Calculated properties

amorphous SiO<sub>2</sub> with 4.1 OH per 100 Å² of surface, RuO4 adsorbed on a full inhibitor layer of benzotriazole (bound by benzotriazole + OH* → C6H4N3* + H2O; 2.1 per nm²), 1.45 nm² of surface per supercell by transition-state theory on r2SCAN+rVV10 (remark: not checked against measurements; one patch of a glass that a learned potential made; the slab has a lower form; with estimated vibrations) → activation energy for molecular desorption from the Arrhenius equation at 250 °C 0.53 eV, log10 of the pre-exponential factor for molecular desorption in s⁻¹ at 250 °C 15.4, log10 of the molecular desorption rate constant in s⁻¹ at 150 °C 9.1, log10 of the molecular desorption rate constant in s⁻¹ at 250 °C 10.3, log10 of the molecular desorption rate constant in s⁻¹ at 350 °C 11.1
bare molybdenum(110), MoO2Cl2 adsorbed on a full inhibitor layer of C6H6 (bound by C6H6 → C6H5* + ½ H2; 2.6 per nm²), less one molecule per cell,, 1.54 nm² of surface per supercell by transition-state theory on r2SCAN+rVV10 (remark: not checked against measurements; with estimated vibrations) → activation energy for molecular desorption from the Arrhenius equation at 400 °C 5.50 eV, log10 of the pre-exponential factor for molecular desorption in s⁻¹ at 400 °C 18.2, log10 of the molecular desorption rate constant in s⁻¹ at 250 °C -34.8, log10 of the molecular desorption rate constant in s⁻¹ at 400 °C -23.0, log10 of the molecular desorption rate constant in s⁻¹ at 550 °C -15.5
amorphous TiO<sub>2</sub> with 4.1 OH per 100 Å² of surface, trimethoxy(propyl)silane adsorbed, 1.46 nm² of surface per supercell by transition-state theory on optB88-vdW//r2SCAN+rVV10 (remark: not checked against measurements; one patch of a glass that a learned potential made) → activation energy for molecular desorption from the Arrhenius equation at 250 °C 1.38 eV, log10 of the molecular desorption rate constant in s⁻¹ at 150 °C 4.0, log10 of the molecular desorption rate constant in s⁻¹ at 250 °C 7.2, log10 of the molecular desorption rate constant in s⁻¹ at 350 °C 9.3, log10 of the molecular desorption rate constant in s⁻¹ at 450 °C 10.8
amorphous Al2O3 with 7.2 OH per nm², WF6 adsorbed on a full inhibitor layer of acetic acid (bound by AcOH + OH* → C2H3O2* + H2O; 5.4 per nm²), less one molecule per cell,, 1.11 nm² cell by transition-state theory on optB88-vdW//r2SCAN+rVV10 (remark: not checked against measurements; one patch of a glass that a learned potential made; the reference layer relaxed to a lower form; the slab has a lower form; with estimated vibrations) → activation energy for molecular desorption from the Arrhenius equation at 400 °C 0.52 eV, log10 of the molecular desorption rate constant in s⁻¹ at 250 °C 10.5, log10 of the molecular desorption rate constant in s⁻¹ at 400 °C 11.6, log10 of the molecular desorption rate constant in s⁻¹ at 550 °C 12.3
clean TiN(100), benzoic acid adsorbed, 1.16 nm² of surface per supercell by transition-state theory on rev-vdW-DF2//r2SCAN+rVV10 (remark: not checked against measurements) → activation energy for molecular desorption from the Arrhenius equation at 250 °C 1.40 eV, log10 of the molecular desorption rate constant in s⁻¹ at 150 °C 1.9, log10 of the molecular desorption rate constant in s⁻¹ at 250 °C 5.1, log10 of the molecular desorption rate constant in s⁻¹ at 350 °C 7.3, log10 of the molecular desorption rate constant in s⁻¹ at 450 °C 8.8
amorphous Si<sub>3</sub>N<sub>4</sub> with surface densities of 4.3 NH<sub>2</sub> and 4.3 NH per nm², dichlorobis(cyclopentadienyl)hafnium adsorbed on a full inhibitor layer of acetylacetone (enol) (bound by Hacac + NH2* → C5H7O2* + NH3; 3.4 per nm²), less one molecule per cell,, 1.16 nm² of surface per supercell by transition-state theory on HSE06-D3(BJ)//r2SCAN+rVV10 (remark: not checked against measurements; one patch of a glass that a learned potential made; the slab has a lower form; with estimated vibrations) → activation energy for molecular desorption from the Arrhenius equation at 250 °C 0.89 eV, log10 of the molecular desorption rate constant in s⁻¹ at 150 °C 7.1, log10 of the molecular desorption rate constant in s⁻¹ at 250 °C 9.1, log10 of the molecular desorption rate constant in s⁻¹ at 350 °C 10.5
amorphous HfO<sub>2</sub> with 6.7 OH per 100 Å² of surface, HfI4 adsorbed, 1.19 nm² of surface per supercell by transition-state theory on optB88-vdW//r2SCAN+rVV10 (remark: not checked against measurements; one patch of a glass that a learned potential made) → activation energy for molecular desorption from the Arrhenius equation at 250 °C 2.54 eV, log10 of the molecular desorption rate constant in s⁻¹ at 150 °C -12.1, log10 of the molecular desorption rate constant in s⁻¹ at 250 °C -6.3, log10 of the molecular desorption rate constant in s⁻¹ at 350 °C -2.4, log10 of the molecular desorption rate constant in s⁻¹ at 450 °C 0.4
bare tungsten(110), tetrakis(dimethylamido)hafnium adsorbed on a full inhibitor layer of aniline (bound by aniline → C6H6N* + ½ H2; 2.0 per nm²), 1.48 nm² of surface per supercell by transition-state theory on optB88-vdW//r2SCAN+rVV10 (remark: not checked against measurements; its electronic state is in doubt; with estimated vibrations) → activation energy for molecular desorption from the Arrhenius equation at 250 °C 1.01 eV, log10 of the molecular desorption rate constant in s⁻¹ at 150 °C 7.1, log10 of the molecular desorption rate constant in s⁻¹ at 250 °C 9.4, log10 of the molecular desorption rate constant in s⁻¹ at 350 °C 10.9
bare ruthenium(0001), (tert-butylimido)tris(dimethylamido)tantalum adsorbed on a full inhibitor layer of (dimethylamino)trimethylsilane (bound by SiMe3(NMe2) → SiC5H14N* + ½ H2; 1.9 per nm²), less one molecule per cell,, 1.57 nm² of surface per supercell by transition-state theory on r2SCAN+rVV10 (remark: not checked against measurements; with estimated vibrations) → activation energy for molecular desorption from the Arrhenius equation at 250 °C 2.48 eV, log10 of the pre-exponential factor for molecular desorption in s⁻¹ at 250 °C 23.6, log10 of the molecular desorption rate constant in s⁻¹ at 150 °C -5.9, log10 of the molecular desorption rate constant in s⁻¹ at 250 °C -0.2, log10 of the molecular desorption rate constant in s⁻¹ at 350 °C 3.6